Computed values

At the ωB97M-V//ωB97X-D3(BJ) level, gas-phase CF₂ elimination from C₂F₃Br⁻ yielding CFBr⁻ (parent molecule: bromotrifluoroethylene) (remark: not checked against measurements) shows a dissociation energy D_0 of 2.87 eV.
At the optB88-vdW//rev-vdW-DF2 level, the reaction NbBr2* + H* → NbBr* + HBr* on Si-terminated NbSi2(10-12) (remark: the same calculation in rev-vdW-DF2 missed its lab check; the surface itself rearranges) shows an activation barrier with respect to the separately adsorbed reactants of 1.83 eV.
At the transition-state theory on optB88-vdW//r²SCAN+rVV10 level, the reaction [C4H7O]* + Ru(PhEt)(Et-chd) → [C4H7O]Ru(PhEt)* + Et-chd (Ru(PhEt)(Et-chd) = (1-ethyl-1,4-cyclohexadiene)(ethylbenzene)ruthenium) at a full inhibitor layer of butanal (bound by butanal → C4H7O* + ½ H2; 5.6 per nm²), less one molecule per cell, on bare TiN(100) (1.78 nm² cell, gas at 10 Pa) (remark: not checked against measurements; from a constrained structure, not a true saddle; the true top may be higher; with estimated vibrations) shows an activation energy for reaction out of the adsorbed state from the Arrhenius equation at 250 °C of 2.76 eV, a log k (base 10, k in s⁻¹) for the surface reaction from the adsorbed state at 250 °C of -12.7 and a base-10 logarithm of the reactive sticking coefficient, 250 °C of -24.0.
At the r²SCAN+rVV10 level, bis(cyclopentadienyl)ruthenium adsorbed on Cu₂O(100) with 5.6×10¹⁴ cm⁻² bridging OH (copper native oxide model) (1.43 nm² periodic slab model) shows a closest H···Cu contact, H of the molecule to Cu of the surface of 2.48 Å and a net QTAIM (Bader) charge of the adsorbed species of 0.00 e.
According to r2SCAN, a random bcc W0.833Re0.167 alloy has a unit cell parameter a of 3.156 Å, an average Re-Re bond length, d_avg of 2.762 Å, a mean Re-W bond distance of 2.729 Å and an average W-W bond length, d_avg of 2.734 Å.
At the r²SCAN + Boltzmann transport with a constant mean free path level, D019 Mg₃Cd (crystal structure from r2SCAN) (remark: this method missed its lab check; the bands' parts of the mean Hall coefficient nearly cancel, so unequal scattering could change even its sign) shows a nH(295 K) from the magnitude of the mean Hall coefficient of 2.80 ×10²² cm⁻³ and a Hall mobility per nm of mean free path at 295 K of 1.57 cm²/(V s).
At the ωB97X-D3(BJ) level, the gas-phase conversion of TiF₄ to Ti(SiHCl₂)F₃ via silylation by SiH₂Cl₂ with release of HF shows a Ti-Si distance (new bond, first product) of 2.54 Å, a MBO(Ti–Si) for the new bond in the first product of 0.92, a Hirshfeld charge of Ti in the first product of 0.64 e, an interatomic distance R(H-F) of the newly created bond in the second product of 0.93 Å and a MBO(H–F) for the new bond in the second product of 0.97.
At the HSE06-D3(BJ)//r²SCAN+rVV10 level, the reaction OH* + MeSO3H → O3SMe* + H2O (surface group's replacement) on bixbyite-structure In₂O₃(111) surface hydroxylated with 3.4 bridge-bonded OH per nm² (1.78 nm² simulation cell) (remark: not checked against measurements) shows a reaction energy at the most stable site found, from separated reactants to separated products of -1.93 eV.
At the r²SCAN-D4/SMD//B3LYP-D4 level, the aqueous HF + H₃PO₄ etch step that breaks the Si-O bond of the SiO₂ model cluster Si(OSiH₃)₃-OH (with 3 extra water molecules treated explicitly, 1 mol L⁻¹ preassembled etchant, via an associative pathway) (remark: this method missed its lab check) shows a ΔG(separated reactants → reactant complex) at 25 °C of 12.4 kJ mol⁻¹, a Gibbs free energy difference ΔG at 25 °C of transition state 1 (Si-F formation accompanied by H transfer) with respect to the sum of the isolated reactants of 47.3 kJ mol⁻¹, a relative free energy ΔG of the adduct IM1 at 25 °C (separated reactants taken as zero) of 38.6 kJ mol⁻¹, a G(INT2, adduct) − G(separated reactants) at 25 °C of 39.2 kJ mol⁻¹, a Gibbs energy ΔG at 25 °C of the third intermediate (an adduct) referenced to infinitely separated reactants of 33.0 kJ mol⁻¹ and a fourth transition-state free energy with respect to infinitely separated reactants (silicon–oxygen bond cleavage, 25 °C) of 37.8 kJ mol⁻¹.
According to r²SCAN-D4//ωB97X-D3(BJ), gaseous GaO (name: gallium monoxide) (remark: this method's mean absolute error is over its lab check's limit) has an adiabatic EA of 2.44 eV.
According to r²SCAN+rVV10, tetrakis(dimethylamido)hafnium adsorbed on clean CoSi₂(111) terminated by a Si-Co-Si trilayer (1.10 nm² periodic slab model) has a Δμz of the cell on adsorption, with z along the outward normal and positive meaning positive end outward of 1.18 e Å, a ΔΦ of -2.01 eV, a zero-point energy correction to the adsorption energy of 0.26 eV and a harmonic adsorption entropy at 250 °C and 1 bar of -325 J/(mol K).
According to a collision-limit estimate on ωB97M(2)//PBE0-D3(BJ), the gas-phase reaction AlH2 → AlH + H (remark: not checked against measurements) has a log10 k∞ (s⁻¹), upper bound, 200 °C of -6.6, a log10 k∞ (s⁻¹), upper bound, 300 °C of -2.8 and a log10 k∞ (s⁻¹), upper bound, 400 °C of -0.1.
At the HSE06 level, Ir3Ge7-type Mo₃Sb₇ (crystal structure from r2SCAN) shows a Sharvin conductance per unit area through the (001) plane of 0.297 ×10¹⁵ S/m², a Sharvin conductance per unit area through the (110) plane of 0.314 ×10¹⁵ S/m² and a Sharvin conductance per unit area through the (111) plane of 0.322 ×10¹⁵ S/m².
According to HSE06-D3(BJ)//r²SCAN+rVV10, the reaction Sn* + 4 F* + CH4(g) → Sn vacancy + SnF3(CH3)(g) + HF(g) at a top Sn atom (originally bonded to 5 O and 1 F) on rutile-structured SnO₂(110) after surface fluorination to 9.3 F/nm² (in-plane supercell area: 1.29 nm2) (remark: r2SCAN+rVV10 missed its lab check on which materials etch; sensitive to the slab's thickness) has a ΔE_overall per atom removed of 5.89 eV.
According to r²SCAN+rVV10, a top Zr atom (originally bonded to 6 F) carrying 1 hfac (the surface has 1 F fewer) on (100)-oriented β-ZrF₄ surface (in-plane supercell area: 1.54 nm2) has a Zr Bader charge of 2.87 e, a total net charge on the ligands (Bader) of -0.60 e, a Δz(Zr), outward positive of 0.01 Å, a d_min(Zr–surface) of 2.04 Å and a number of bonds still linking the Zr atom to the surface of 5.
At the r2SCAN level, interstitial O in wurtzite AlN (P63mc) (in its lowest form at each charge) (remark: the same atoms are lower as another defect; not checked against measurements) shows a P_min (q = +1, EF at VBM), lowest principal value of the elastic dipole tensor Pij (P > 0 for expansion) of 8.2 eV, a second-largest principal value of the elastic dipole tensor Pij at q = +1 with the Fermi level at the valence band edge (positive sign for expansion) of 12.1 eV and a most positive principal value of the elastic dipole tensor for charge state +1, Fermi level pinned at the VBM (positive for an expansive defect) of 21.4 eV.